With GGA-PBEsol, we obtain for D019 Fe3Ge [P63/mmc] an a-axis resistivity at 300 K of 31 μΩ-cm and a ρ (I ∥ c) at 300 K of 11 μΩ-cm.
With r2SCAN + spin-orbit coupling, we obtain for electrons in tetragonal BaC2 [I4/mmm] an absolute Seebeck coefficient S(T = 300 K) at doping level N = 1e+18 cm⁻³ of -484 uV/K, an absolute Seebeck coefficient S(T = 300 K) at doping level N = 1e+19 cm⁻³ of -288 uV/K, an absolute Seebeck coefficient S(T = 300 K) at doping level N = 1e+20 cm⁻³ of -116 uV/K and an absolute Seebeck coefficient S(T = 300 K) at doping level N = 1e+21 cm⁻³ of -29 uV/K.
With r²SCAN, we obtain for SrAgAs [P63/mmc] (at 300 K) a third- to second-order force ratio F3/F2 in percent at classical thermal displacements of 22, a percent of heat-carrying phonon scattering due to four-phonon processes of 14 and a percentage of κ_lat carried by phonon coherences of 3.
With r2SCAN+rVV10, we obtain for hexagonal WMo3Te4S4 [P-6m2, No. 187] (at 600 K) a median vg of heat-carrying phonons along the direction of lowest κ of 1.5 km/s and a median heat-carrier lifetime in the least thermally conductive direction of 49 ps.